compound  symmetry  method  electronic density of states near the Fermi level (within about 0.2 eV) [states/eV per atom]  mean Fermi speed [10⁵ m/s]  G_VRH [GPa]  aggregate Young's modulus Y (VRH) [GPa]  single-crystal elastic constant C11 [GPa]  single-crystal elastic constant C12 [GPa]
YTe (yttrium monotelluride)  P6̄m2, #187  DFT (PBE)  1.358  2.665  34.84  87.54  84.85  40.15